Crystal; Method; Remark; Atomic adsorption energy with respect to the isolated atom (negative means binding) [eV]
a single Ru adatom on Ir(111) with a quarter monolayer of O; DFT (PBEsol); "the same calculation in r2SCAN+rVV10 missed its lab check on metal adatoms; the adatom is metastable, as it's lower once it enters or rearranges the surface; the added element's arrangement is assumed"; -6.431
Mn₁ on H-passivated diamond(111) (one H per top C atom); r2SCAN+rVV10; this method missed its lab check on metal adatoms; -0.177
single Co adatom on monolayer h-BN under 1.5% of biaxial tension; rev-vdW-DF2; "the same calculation in r2SCAN+rVV10 missed its lab check on metal adatoms; a closer site of lower spin may have been missed"; -0.619
Si/W(100) (single adatom); DFT (PBEsol); not checked against measurements; -7.272
lone Co adatom on the Ti-alloyed Cu(111) surface, with Ti in 25% of top-layer sites; RPBE; "the same calculation in r2SCAN+rVV10 missed its lab check on metal adatoms; the adatom is metastable, as it's lower once it enters or rearranges the surface; functionals disagree on its spin; the added element's arrangement is assumed"; -3.041
Ti/Ni(100) (single adatom); RPBE; the same calculation in r2SCAN+rVV10 missed its lab check on metal adatoms; -5.192
Mn/Zn(0001) (single adatom); r2SCAN+rVV10; "this method missed its lab check on metal adatoms; functionals disagree on its spin"; -1.390